Within DFT (PBEsol), Hg3Zn3S4Se2 in P3m1 (+1.5% uniaxial strain along [11-20], other dimensions held) is found to have an energy relative to the unstrained cell of 1.049 meV/atom and a uniaxial stress, positive in tension of 1.241 GPa. Ta4TiC5 in R-3m was studied in DFT (PBEsol), where its density of states within about 0.2 eV of the Fermi level equals 0.284 states/eV per atom.